First-principles data

We ran SevenNet-l3i5+D3(BJ) (machine-learned potential) on Cd4SnTe5 in R3m (remark: without LO-TO splitting) and found that its top optical phonon is 158 cm⁻¹.
We ran r²SCAN on HgSn2Pb3Se6 in C2/m (remark: without LO-TO splitting) and found that its top optical phonon is 152 cm⁻¹.
We ran MACE-MPA-0 (machine-learned potential) on NiZrSi2 in Cmcm (remark: without LO-TO splitting) and found that its top optical phonon is 475 cm⁻¹.
When PdScNS in P4/mmm is calculated with PET-OMat-S (machine-learned potential) (remark: without LO-TO splitting), the top optical phonon is 358 cm⁻¹.
When Gd2BaSe3 in P-3m1 is calculated with PET-OMat-S (machine-learned potential) (remark: not the ground state; without LO-TO splitting), the top optical phonon is 167 cm⁻¹.
When Pt2Si in Fm-3m is calculated with optB86b-vdW (remark: without LO-TO splitting), the top optical phonon is 324 cm⁻¹.
We ran PBEsol on ordered Al0.25Ga0.75Sb0.5As0.5 in R3m (remark: without LO-TO splitting) and found that its top optical phonon is 324 cm⁻¹.
When Fe5Ge in P-3m1 is calculated with PET-OMat-S (machine-learned potential) (remark: without LO-TO splitting), the top optical phonon is 280 cm⁻¹.
We ran rVV10 on C10H10Br2N2 in P-1 (4 GPa) (remark: without LO-TO splitting) and found that its top optical phonon is 3189 cm⁻¹.
We ran MACE-MPA-0+D3(BJ) (machine-learned potential) on Na2CsAsO4 in I-42m (remark: without LO-TO splitting) and found that its top optical phonon is 759 cm⁻¹.
When SnCoCuAg in Pmmm (+4.5% shear, axes [010] and [100]) is calculated with PET-OMAD-S (machine-learned potential) (remark: without LO-TO splitting), the top optical phonon is 233 cm⁻¹.
When Pt2Co4Fe2Mn in P3m1 is calculated with PET-OMat-S (machine-learned potential) (remark: without LO-TO splitting), the top optical phonon is 266 cm⁻¹.
We ran r²SCAN on CdNa2SiS4 in I-42m (remark: without LO-TO splitting) and found that its top optical phonon is 525 cm⁻¹.
When PbAl5Ru6 in Cmmm is calculated with PET-MAD-S 1.6 (machine-learned potential) (remark: without LO-TO splitting), the top optical phonon is 342 cm⁻¹.
When NaLaNb2O6 in P4/mmm is calculated with MACE-MPA-0 (machine-learned potential) (remark: without LO-TO splitting), the top optical phonon is 566 cm⁻¹.
We ran PET-MAD-S 1.6 (machine-learned potential) on In6PAs5 in R3 (remark: without LO-TO splitting) and found that its top optical phonon is 298 cm⁻¹.
When C5H4I2OS2 in C2/c is calculated with HSE06+D3(BJ) (remark: without LO-TO splitting), the top optical phonon is 3212 cm⁻¹.
We ran SevenNet-l3i5 (machine-learned potential) on BaGa2Al2O7 in R32 (remark: without LO-TO splitting) and found that its top optical phonon is 885 cm⁻¹.
We ran rVV10 on C4H6O2Se2 in P-1 (remark: without LO-TO splitting) and found that its top optical phonon is 3071 cm⁻¹.
When Co6CdCu2Si3 in Cmmm is calculated with r²SCAN (remark: without LO-TO splitting), the top optical phonon is 425 cm⁻¹.
We ran r²SCAN on Pd7Cu in Fmmm (remark: without LO-TO splitting) and found that its top optical phonon is 224 cm⁻¹.
In the lab, unstrained As (R-3m) shows a highest zone-centre phonon of 257 cm⁻¹ (A1g mode, crystalline As, Raman spectroscopy). When gray As in R-3m (+1.2% equibiaxial strain in (0001)) is calculated with PBEsol+D3(BJ) (remark: without LO-TO splitting), the top optical phonon is 223 cm⁻¹.
We ran SevenNet-l3i5 (machine-learned potential) on MoAlNb2 in Fm-3m (remark: without LO-TO splitting) and found that its top optical phonon is 311 cm⁻¹.
We ran CHGNet 0.3.0 (machine-learned potential) on ordered InP0.5As0.5 in P-4m2 (remark: without LO-TO splitting) and found that its top optical phonon is 207 cm⁻¹.
When LuLaSb2 in P4/mmm is calculated with PET-OMat-S (machine-learned potential) (remark: without LO-TO splitting), the top optical phonon is 161 cm⁻¹.
We ran MACE-MPA-0 (machine-learned potential) on Mo2PbBaO8 in I-4 (remark: without LO-TO splitting) and found that its top optical phonon is 833 cm⁻¹.
When Au4PdY in Cmcm is calculated with SevenNet-0 (machine-learned potential) (remark: doubtful: it relaxed to a cell whose proportions differ from the given one's by over 8%; without LO-TO splitting), the top optical phonon is 151 cm⁻¹.
When ordered Cd0.25Zn0.5Hg0.25Te in I-4 is calculated with Stillinger-Weber (force field) (remark: without LO-TO splitting), the top optical phonon is 264 cm⁻¹.
We ran PBEsol on HfTaAl in P63/mmc (remark: without LO-TO splitting) and found that its top optical phonon is 343 cm⁻¹.
When TaSnTiS6 in R3 is calculated with rVV10 (remark: without LO-TO splitting), the top optical phonon is 358 cm⁻¹.
When Zr3Pb4O10 in I4/mmm is calculated with MACE-MPA-0 (machine-learned potential) (remark: without LO-TO splitting), the top optical phonon is 727 cm⁻¹.
We ran PET-OMat-S (machine-learned potential) on CoPSiO in Pmc21 (remark: without LO-TO splitting) and found that its top optical phonon is 971 cm⁻¹.